1. SrSe<sub>2</sub> (C2/c): HSE06 theoretical band gap 1.5 eV
2. MnCoNiAl (F-43m): r2SCAN lattice constant a 5.731 Å, density 7.041 g/cm³, mean distance to the nearest neighbour 2.482 Å